First-principles data

formula & symmetry & theory & result \\
\hline
rhombohedral SrCaNF & R3m, No. 160 & PBEsol & elastic constant C$_{33}$ 101.0 GPa; elastic constant C$_{44}$ 28.01 GPa; Poisson's ratio ν$_{H}$ in the Hill approximation 0.263; polycrystalline longitudinal sound velocity 5.341 km/s; transverse elastic wave velocity in the polycrystal 3.028 km/s; Debye temperature Θ$_{D}$ from the average sound velocity 391.9 K \\
ZrTi2N4 & Cmcm & PBEsol & DOS near E$_{F}$ (about ±0.4 eV) 0.103 states/eV per atom; VRH shear modulus G 167.9 GPa; polycrystalline Young's modulus (Hill) 416.3 GPa; Poisson's ratio ν$_{H}$ in the Hill approximation 0.240 \\